DFT results

PBE0-D3(BJ) gives the gas-phase reaction Ga(vinyl)3 → GaH(vinyl)2 + C2H2 a magnitude of the imaginary frequency at the transition state of 748 cm⁻¹, a d(C-H) of the breaking bond in the transition state of 1.787 Å, a d(Ga-C) of the breaking bond in the transition state of 2.167 Å and a d$_{TS}$(Ga-H), forming bond of 1.646 Å.
PBE0-D3(BJ) predicts that the gas-phase reaction SiMeCl3 + H2O → SiMeCl2(OH) + HCl has a magnitude of the imaginary frequency at the transition state of 224 cm⁻¹, a d(O-H) of the breaking bond in the transition state of 1.052 Å, a d(Si-Cl) of the breaking bond in the transition state of 2.565 Å, a d$_{TS}$(Cl-H), forming bond of 1.765 Å and a d$_{TS}$(Si-O), forming bond of 1.789 Å.
PBE0-D3(BJ) gives the gas-phase reaction Ta(OMe)5 + NH3 → Ta(NH2)(OMe)4 + MeOH a magnitude of the imaginary frequency at the transition state of 850 cm⁻¹, a d(N-H) of the breaking bond in the transition state of 1.354 Å, a d(Ta-O) of the breaking bond in the transition state of 2.256 Å, a d$_{TS}$(O-H), forming bond of 1.151 Å and a d$_{TS}$(Ta-N), forming bond of 2.179 Å.
PBE0-D3(BJ) gives the gas-phase reaction WO2Br2 + H2 → WO2HBr + HBr a magnitude of the imaginary frequency at the transition state of 192 cm⁻¹, a transition-state H-H bond length (bond being broken) of 1.235 Å, a d(W-Br) of the breaking bond in the transition state of 2.935 Å, a d$_{TS}$(Br-H), forming bond of 1.536 Å and a d$_{TS}$(W-H), forming bond of 1.774 Å.
PBE0-D3(BJ) predicts that the gas-phase reaction Hf(OMe)4 + HF → HfF(OMe)3 + MeOH has a magnitude of the imaginary frequency at the transition state of 176 cm⁻¹, a d(F-H) of the breaking bond in the transition state of 1.071 Å, a d(Hf-O) of the breaking bond in the transition state of 2.072 Å, a d$_{TS}$(O-H), forming bond of 1.283 Å and a d$_{TS}$(Hf-F), forming bond of 2.338 Å.
PBE0-D3(BJ) predicts that the gas-phase reaction BiH2(iBu) → BiH + isobutane has a magnitude of the imaginary frequency at the transition state of 1202 cm⁻¹, a d(Bi-H) of the breaking bond in the transition state of 1.814 Å, a d(Bi-C) of the breaking bond in the transition state of 2.532 Å and a d$_{TS}$(C-H), forming bond of 1.551 Å.
PBE0-D3(BJ) gives the gas-phase reaction Ga(OtBu)3 → Ga(OH)(OtBu)2 + Me2C=CH2 a magnitude of the imaginary frequency at the transition state of 1566 cm⁻¹, a d(C-H) of the breaking bond in the transition state of 1.292 Å, a d(O-C) of the breaking bond in the transition state of 2.102 Å and a d$_{TS}$(O-H), forming bond of 1.344 Å.
PBE0-D3(BJ) predicts that the gas-phase reaction Zn(OEt)2 + H2S → Zn(OEt)(SH) + EtOH has a magnitude of the imaginary frequency at the transition state of 449 cm⁻¹, a d(S-H) of the breaking bond in the transition state of 1.490 Å, a d(Zn-O) of the breaking bond in the transition state of 1.862 Å, a d$_{TS}$(O-H), forming bond of 1.422 Å and a d$_{TS}$(Zn-S), forming bond of 2.498 Å.
PBE0-D3(BJ) gives the gas-phase reaction Ge(OMe)2 → GeH(OMe) + HCHO a magnitude of the imaginary frequency at the transition state of 166 cm⁻¹, a d(C-H) of the breaking bond in the transition state of 2.439 Å, a d(Ge-O) of the breaking bond in the transition state of 2.301 Å and a d$_{TS}$(Ge-H), forming bond of 1.615 Å.
PBE0-D3(BJ) gives the gas-phase reaction Y(iBu)3 → YH(iBu)2 + Me2C=CH2 a magnitude of the imaginary frequency at the transition state of 424 cm⁻¹, a d(C-H) of the breaking bond in the transition state of 1.967 Å, a d(Y-C) of the breaking bond in the transition state of 2.522 Å and a d$_{TS}$(Y-H), forming bond of 2.026 Å.
PBE0-D3(BJ) predicts that the gas-phase reaction P(NEt2)3 + H2O → P(NEt2)2(OH) + HNEt2 has a magnitude of the imaginary frequency at the transition state of 132 cm⁻¹, a d(O-H) of the breaking bond in the transition state of 1.923 Å, a d(P-N) of the breaking bond in the transition state of 2.269 Å, a d$_{TS}$(N-H), forming bond of 1.017 Å and a d$_{TS}$(P-O), forming bond of 1.846 Å.
PBE0-D3(BJ) predicts that the gas-phase reaction ZrCp(NMe2)3 + NH3 → Zr(NH2)(NMe2)3 + CpH has a magnitude of the imaginary frequency at the transition state of 791 cm⁻¹, a d(N-H) of the breaking bond in the transition state of 1.504 Å, a d(Zr-C) of the breaking bond in the transition state of 3.892 Å, a d$_{TS}$(C-H), forming bond of 1.277 Å and a d$_{TS}$(Zr-N), forming bond of 2.178 Å.
PBE0-D3(BJ) gives the gas-phase reaction PH2(tBu) + HF → PH(tBu)F + H2 a magnitude of the imaginary frequency at the transition state of 1130 cm⁻¹, a d(F-H) of the breaking bond in the transition state of 1.355 Å, a d(P-H) of the breaking bond in the transition state of 1.769 Å, a transition-state H-H bond length (bond being formed) of 0.871 Å and a d$_{TS}$(P-F), forming bond of 2.003 Å.
PBE0-D3(BJ) gives the gas-phase reaction SiH3Me + H2O → SiH2Me(OH) + H2 a magnitude of the imaginary frequency at the transition state of 1146 cm⁻¹, a d(O-H) of the breaking bond in the transition state of 1.109 Å, a d(Si-H) of the breaking bond in the transition state of 1.760 Å, a transition-state H-H bond length (bond being formed) of 1.162 Å and a d$_{TS}$(Si-O), forming bond of 1.892 Å.
PBE0-D3(BJ) gives the gas-phase reaction Sn(dmamp)2 + H2O → Sn(OH)(dmamp) + Hdmamp (dmamp: 1-dimethylamino-2-methyl-2-propoxo) a magnitude of the imaginary frequency at the transition state of 217 cm⁻¹, a d(O-H) of the breaking bond in the transition state of 1.341 Å, a d(Sn-O) of the breaking bond in the transition state of 2.414 Å, a d$_{TS}$(O-H), forming bond of 1.084 Å and a d$_{TS}$(Sn-O), forming bond of 2.403 Å.
PBE0-D3(BJ) predicts that the gas-phase reaction Hf(OMe)4 + H2S → Hf(OMe)3(SH) + MeOH has a magnitude of the imaginary frequency at the transition state of 780 cm⁻¹, a d(S-H) of the breaking bond in the transition state of 1.566 Å, a d(Hf-O) of the breaking bond in the transition state of 2.077 Å, a d$_{TS}$(O-H), forming bond of 1.283 Å and a d$_{TS}$(Hf-S), forming bond of 2.883 Å.